We ran rev-vdW-DF2 on r2SCAN+rVV10 geometries on the reaction Ga-O + HBr → Ga-Br + H-O of one molecule with one Ga-O bond in InGaZnO4 glass (lowest found in a search over such bonds) (remark: the same calculation in r2SCAN+rVV10 missed its lab check on reaction energies; a learned potential made the glass; the search is unsure in glasses with a metal; includes a lasting rearrangement of the glass) and found that its ΔE_rxn (vs. free molecule + empty glass, negative = favourable) is -1.03 eV.
When an ordered monolayer of the amine C10H6F17N (R-NH2 → RNH2*, R = 1H,1H,2H,2H-perfluorodecyl) on clean Ir(111) (3.14 molecules per nm², 2 per cell) is calculated with BEEF-vdW on rev-vdW-DF2 geometries (remark: not checked against measurements), the substrate workfunction (WF) before SAM deposition is 5.72 eV.
We ran LDA on r2SCAN+rVV10 geometries on an orthorhombic (Pca2_1) HfO2(001) ferroelectric capacitor with W(110) electrodes at zero bias (8 cation planes thick, bcc W strained to fit the film, abrupt single-domain model, polarization counted from cubic fluorite, with 1/2 O added for each outermost cation at its top interface, polarized away from the top interface) (remark: not checked against measurements) and found that its through-thickness electric field in the film (positive along P, negative against it) is 1.7 MV/cm.
We ran ωB97X-D3(BJ) on gaseous La(OH)(OiPr)2⁻ (doublet, anion of: hydroxodiisopropoxolanthanum) and found that its La Hirshfeld charge is 0.25 e, its Hirshfeld charge on the OH ligand is -0.39 e, its Hirshfeld charge on each isopropoxo ligand is -0.43 e, its La Hirshfeld spin population is 0.95, its Hirshfeld spin population of the OH ligand is 0.01 and its Hirshfeld spin population on each isopropoxo ligand is 0.02.
We ran DD-PBE0 on HSE06 geometries on a defect pair of Al on the Si site and N on the O site in ZrSiO4 (space group I4_1/amd, #141) (charge +3, spin 1/2, about C1 symmetry, nucleus: Al with 4 O at 1.70 to 1.81 Å, part of the defect, 2.94 Å from the atom with the most spin) (remark: the isotropic part lacks core polarization) and found that its ²⁷Al Fermi contact coupling A_iso is -0.54 MHz and its axial part b of the aluminum-27 hyperfine interaction (A∥ = A_iso + 2b) is 0.68 MHz.
When an O atom (bonded to 2 Si at 1.62 to 1.65 Å with an angle of 119°; 5.2 Å from the defect's centre; 1.2 Å into the amorphous SiO2 from the interface) at an O vacancy (charge -2; 2.5 Å into the monoclinic HfO2 from the interface) in a stack of monoclinic HfO2(001) film on an amorphous SiO2 substrate is calculated with HSE06 ΔSCF (remark: atoms' shifts narrowly missed their lab check; one small model of the interface), the O 1s binding energy shift with respect to the same atom without the defect is -0.47 eV.
When a suspended (0001)-oriented film, 1.28 nm in thickness, of WC (space group P-6m2, #187) (9 atomic layers, both faces W-terminated, with 6.8 N atoms/nm² adsorbed in an ordered layer on the top face, 300 K, current along [1-100]) is calculated with RPBE on rescaled r2SCAN geometries (remark: not checked against measurements), the ballistic-limit G/W (chemical potential shift Δμ = -0.2 eV) is 7.45 G₀/nm, the ballistic-limit G/W (chemical potential shift Δμ = -0.1 eV) is 7.19 G₀/nm, the ballistic-limit G/W (chemical potential shift Δμ = +0.1 eV) is 6.85 G₀/nm and the ballistic-limit G/W (chemical potential shift Δμ = +0.2 eV) is 5.66 G₀/nm.
We ran r2SCAN+rVV10 on Si2Cl6 on unpassivated AlN(10-10) (coverage 1.08 per nm², intact) (remark: at best metastable, as a reacted form is lower in r2SCAN+rVV10) and found that its Bader charge on the adsorbate (net, positive for electron loss) is -0.14 e and its adsorption-induced change in vacuum level, ΔE_vac is -0.62 eV.
When the band of the Ge-H stretch of GeH bonded to three Ge (one mode per cell) beside the reacting site before the step SiH3CH3(g) → SiH2CH3* + H* (at two bonded surface atoms (bare Ge and bare Ge)) on otherwise H-terminated Ge(110) (1.4 nm² cell) is calculated with r2SCAN+rVV10, the avg. bond length (stretching bonds) is 1.550 Å and the longitudinal interatomic force constant (Cartesian IFC) of the bond is 14.3 eV/Å².
When a suspended (001)-oriented film, 1.75 nm in thickness, of Ni2Si (space group Pnma, #62) (30 atomic layers, both faces Ni-terminated and cut 0.64 Å above the next Si layer, 300 K, current along [010]) is calculated with r2SCAN (remark: not checked against measurements), the ballistic-limit G/W (chemical potential shift Δμ = -0.2 eV) is 10.9 G₀/nm, the ballistic-limit G/W (chemical potential shift Δμ = -0.1 eV) is 11.7 G₀/nm, the ballistic-limit G/W (chemical potential shift Δμ = +0.1 eV) is 13.2 G₀/nm and the ballistic-limit G/W (chemical potential shift Δμ = +0.2 eV) is 15.1 G₀/nm.
When N interstitial at the (111) CTB in Au (space group Fm-3m, #225) (relative to its lowest site in the bulk) is calculated with r2SCAN (VASP) (remark: not checked against measurements), the segregation energy at a site with 4 gold neighbours, 0.5 Å from the fault centre is 0.117 eV, the segregation energy at a site with 4 gold neighbours, 1.8 Å from the fault centre is -0.073 eV, the segregation energy at a site with 4 gold neighbours, 3.0 Å from the fault centre is -0.025 eV, the segregation energy at a site with 4 gold neighbours, 4.2 Å from the fault centre is 0.002 eV and the segregation energy at a site with 6 gold neighbours, 8.3 Å from the fault centre is 0.530 eV.
When a Si dangling bond (backed by two Si and one Ge) with added H near the interface of SiO2 on Si0.5Ge0.5(001) strained to Si (0.8 Å into the Si0.5Ge0.5 from interface 2) is calculated with r2SCAN (remark: one site in one model; a lower structure may be missing; the same calculation in HSE06 missed its lab check), the passivation energy ΔE_pass w.r.t. molecular H2 at E_F − E_VBM = E_g/2 in Si0.5Ge0.5 (< 0 if exothermic) is -1.05 eV.
When the gas-phase ligand exchange WOCl4 + Ga(CH3)3 → WO(CH3)Cl3 + Ga(CH3)2Cl is calculated with PBE0-D3(BJ)//ωB97X-D3(BJ) (remark: not checked against measurements; one step's saddle wasn't found in DFT), the enthalpy of the singlet transition state for step 2 of 2 relative to the separated reactants at 298 K is -2.2 kJ/mol.
We ran TASK on r2SCAN geometries on beta-Ga2O3 (C2/m) containing 1.6×10²¹ arsenic atoms per cubic centimeter in place of 4.17% of its gallium atoms (periodic array of neutral dopants, site beside 6 O, at the undoped r2SCAN lattice, site symmetry m, no spin-orbit coupling) (remark: not checked against measurements; another form is close in energy, and other methods may prefer it; the conduction band edge is ill-defined) and found that its shift of the lowest split CBM level upon doping is -2.377 eV, its spectral weight carried by the lowest level arising from the conduction-band-edge splitting is 18 %, its doping-induced shift of the second-lowest level of the split conduction band edge is 0.323 eV and its unfolding weight of the second CBM sublevel in order of increasing energy is 80 %.
When an O atom (bonded to 3 Ga and 1 Zn; 2.62 Å from the defect) at interstitial H (charge -1; as H on metal; nearest metals Ga at 1.6 Å, Ga at 2.5 Å, Ga at 2.9 Å, Ga at 3.0 Å and Ga at 3.2 Å) in amorphous Ga-Zn-O with Ga:Zn = 2:1 is calculated with LAK on r2SCAN geometries (remark: such values missed their lab check; a learned potential made the glass; usually not the lowest form at this charge), the C_Q (e²qQ/h) of ¹⁷O is 1.86 MHz.
We ran ωB97M-V/C-PCM//B3LYP-D4 with no outer waters on the reaction [Mn(H2O)6]³⁺ + C2O4²⁻ ⇌ [Mn(C2O4)(H2O)4]⁺ + 2 H2O in aqueous solution (ligand, in any protonation state: oxalate) (remark: the same calculation in ωB97M-V/SMD missed its lab check) and found that its log₁₀ K_bind (25 °C) is 48.1.